compound; case; method; remark; O 1s binding energy shift in the initial-state approximation, relative to the O mean in the pristine film [eV]; initial-state O 1s core-level binding energy shift relative to the same atom in the defect-free structure [eV]
amorphous In-Ga mixed oxide with a molar In-to-Ga ratio of 1:2; "O atom (bonded to 1 In and 3 Ga; to 1 In and 2 Ga without the defect; 3.81 Å from the defect) at an O vacancy holding one H (charge +1; as H on metal; the missing O was bonded to 1 In and 2 Ga; nearest metals Ga at 1.9 Å, In at 2.2 Å, Ga at 2.3 Å, Ga at 3.1 Å and Ga at 3.7 Å)"; r²SCAN; "not checked against measurements; a learned potential made the glass; without the cell's charged background, about 0.2 eV higher per unit of positive charge; with the core hole its sign may differ"; 0.42; 0.36
amorphous In-Zn mixed oxide with a molar In-to-Zn ratio of 2:1; "O atom (bonded to 3 In; 3.11 Å from the defect) at interstitial H (charge -1; as H on metal; nearest metals Zn at 1.6 Å, Zn at 2.2 Å, Zn at 2.7 Å, In at 2.8 Å and Zn at 3.0 Å)"; r²SCAN; "not checked against measurements; a learned potential made the glass; usually not the lowest form at this charge; includes a lasting rearrangement of the glass; without the cell's charged background, about 0.2 eV higher per unit of positive charge; with the core hole its sign may differ"; -0.37; 0.09